Calculated properties

Compound	System	Functional	Remark	Splitting energy into 2-atom + 2-atom adsorbed clusters [eV]
cluster of 4 Ta atoms on Si(111) with each top Si atom bonded to one CH3	lowest-energy isomer identified, without surface reaction	PBEsol	the same calculation in r2SCAN+rVV10 missed its lab check; includes a change of depth between the clusters; rests on an intact structure that is metastable against reacting with the surface	6.51